TaNb3N4O4 (space group Cm)
functional: r²SCAN
cell parameter a: 13.05 Å
unit-cell parameter b: 3.853 Å
c: 6.761 Å
crystal density: 5.946 g/cc
mean NN distance: 1.937 Å
β (conventional cell): 107.8 °

Rb2NbSeCl5 (space group I4mm)
functional: GGA-PBEsol
volume: 28.3 Å^3/atom